Simulation summary

According to r2SCAN, Ta₂FeRh₉ [No. 123] has a fractional change in magnetic moment per fractional change in volume of 0.79 and a modulus of hydrostatic compression of 268 GPa.

At the r2SCAN level, Nd3Au6Sn5 [Pmmn] shows a ρλ along the worst axis of 44.4 ×10⁻¹⁶ Ω m².

At the r2SCAN level, Ta4IrC2 [Cmcm] shows an ω_p of 3.66 eV, a r.m.s. Fermi speed of 3.80 ×10⁵ m/s, a product of electrical resistivity ρ and carrier mean free path λ of 15.0 ×10⁻¹⁶ Ω m², a minimum plasma frequency of 2.95 eV, a Drude plasma energy (maximum over directions) of 4.57 eV and a figure of merit ρλ along the optimal transport axis of 9.94 ×10⁻¹⁶ Ω m².

At the r²SCAN+rVV10 level, Na₃Sc₂PuTe₆ [No. 12] shows a main component V_zz of the EFG tensor at Sc of -0.23 ×10²¹ V/m², a Sc-site field-gradient asymmetry parameter of 0.45, a magnitude of C_Q(Sc) of 1.25 MHz and a highest nuclear quadrupole resonance frequency of scandium of 0.262 MHz.